Calculated properties

Formula & Case & Theory & Kinetic energy of SiCl along the surface normal at t = 10.31 fs [eV] & Kinetic energy of SiCl along the surface normal at t = 23.69 fs [eV] & Kinetic energy of SiCl along the surface normal at t = 36.5 fs [eV] & Kinetic energy of SiCl along the surface normal at t = 54.1 fs [eV] & Kinetic energy of SiCl along the surface normal at t = 73.9 fs [eV] & Kinetic energy of SiCl along the surface normal at t = 98.1 fs [eV] \\
\hline
H-capped Si$_{0.5}$Ge$_{0.5}$(100)-(2×1) surface (one H per dimer atom) in which 3.3 H per nm² have been exchanged for Cl & recoil ejection of SiCl from the surface, kick along the outward normal to the group SiCl as a whole, which has 3 Si-Ge bonds to the surface and whose Si lies 1.93 Å below the highest atom, 1.22 nm² cell at 0 K, one trajectory after a recoil of 8.046 eV & r2SCAN molecular dynamics & 7.18 & 4.97 & 3.35 & 2.33 & 1.69 & 1.19 \\